Calculations on a Si atom (bonded to 1 O at 1.78 Å and 2 Si at 2.36 to 2.37 Å; 0.0 Å from the defect's centre; 0.3 Å into the Si from the interface) at a Si dangling bond (backed by two Si and one O) (charge -1; 0.3 Å into the Si from the interface) in a stack of Si(001)–HfSiO4 interface with PBEsol ΔSCF on HSE06 geometries (remark: atoms' shifts narrowly missed their lab check; one small model of the interface; the frozen core made Si's shifts 12% too large in test molecules) yield a silicon 2p core-electron binding energy relative to its average inside the Si with the defect absent of -0.38 eV, an initial-state component of the Si 2p binding-energy shift, referenced to the average peak position inside the pristine silicon of -0.52 eV and a Si 2p final-state shift, referenced to the mean peak position in the interior of the pristine Si of 0.14 eV.
Calculations on a Si atom (bonded to 3 C at 1.87 to 1.90 Å and 1 S at 2.27 Å; bonded to the added S; 0.8 Å into the 4H-SiC from the interface at the Si face (0001) of 4H-SiC) at a Si dangling bond (backed by three C) with added SH (charge 0; 0.8 Å into the amorphous SiO2 from the interface at the Si face (0001) of 4H-SiC) in a stack of SiO2/4H-SiC stack with (0001) and (000-1) interfaces with PBEsol ΔSCF on HSE06 geometries (remark: atoms' shifts narrowly missed their lab check; one small model of the interface; the frozen core made Si's shifts 12% too large in test molecules) yield a ΔBE(Si 2p) vs. the interior average of defect-free 4H-SiC of 0.65 eV, an initial-state term of the Si 2p XPS chemical shift, measured from the mean peak position within the 4H-SiC of the defect-free model of 0.61 eV and a Si 2p binding energy shift due to final-state effects, relative to the average inside the 4H-SiC with the defect absent of 0.04 eV.
With r2SCAN ΔSCF on HSE06 geometries, we obtain for a Si atom (bonded to 1 B at 2.07 Å and 3 Si at 2.36 to 2.40 Å; bonded to the added B; 0.8 Å into the Si from the interface) at a Si dangling bond (backed by two O and one Si) with B in place of the Si (charge 0; 1.0 Å into the amorphous SiO2 from the interface) in a stack of Si(110)–SiO2 interface (remark: atoms' shifts narrowly missed their lab check; one small model of the interface; the frozen core made Si's shifts 12% too large in test molecules) a change in the same atom's Si 2p binding energy on introducing the defect of 0.07 eV.
With HSE06 ΔSCF, we obtain for a Si atom (bonded to 3 O at 1.60 to 1.63 Å and 1 Si at 2.37 Å; 1.3 Å from the defect's centre; 4.0 Å into the amorphous SiO2 from the interface) at an O vacancy (charge 0; 4.6 Å into the amorphous SiO2 from the interface) in a stack of (001)-oriented monoclinic HfO2 on amorphous SiO2 (remark: atoms' shifts narrowly missed their lab check; one small model of the interface; the frozen core made Si's shifts 12% too large in test molecules) a Si 2p BE shift (reference: mean peak position inside the amorphous SiO2, defect absent) of -1.20 eV.